We ran PET-OMat-S (machine-learned potential) on the (110) surface of TiNi4Al5 (P4/mmm) (4.0 Å film) and found that its surface energy is 1.60 J/m2.

When the (010) surface of LiAuP2 (No. 12) (thickness t = 8.0 Å) is calculated with DFT (PBEsol), the surface energy is 0.84 J/m2.

We ran PET-MAD-S 1.6 (machine-learned potential) on the (010) surface of HgZn4SeTe4 (Cm) (6.4 Å film) and found that its surface energy is 0.33 J/m2.

When the (11-20) surface of Sr2AuAl (R3m) (9.0 Å film) is calculated with hybrid DFT (HSE06) (remark: doubtful: it includes the strain energy of another functional's geometry), the surface energy is 0.63 J/m2.

When the (10-11) surface of Co2NiCu2 (No. 166) (thickness t = 4.3 Å) is calculated with vdW-DF2 (remark: doubtful: it includes the strain energy of another functional's geometry), the surface energy is 1.80 J/m2.

When the (110) surface of LiScPdSn (No. 216) (thickness t = 6.8 Å) is calculated with HISS+SOC (remark: doubtful: it includes the strain energy of another functional's geometry), the surface energy is 1.19 J/m2.

We ran DFT (r2SCAN) on the (0001) surface of ScAl2Si2 (P-3m1) (12.3 Å film) and found that its surface energy is 0.98 J/m2.

When the (11-20) surface of K2Na2HgAs2 (No. 166) (thickness t = 8.0 Å) is calculated with MS0 (remark: doubtful: it includes the strain energy of another functional's geometry), the surface energy is 0.28 J/m2.